DFT results

* hexagonal YCu5(11-21)/MoSi2-type TaNi2(112): r2SCAN+rVV10 work of separation 4.25 J/m², shortest distance across 2.38 Å, contact potential -0.53 eV
* tetragonal Ag2BaGeS4(110)/rhombohedral RbSmSe2(11-20): r2SCAN+rVV10 work of separation 1.06 J/m², shortest distance across 2.51 Å, interface dipole 0.51 eV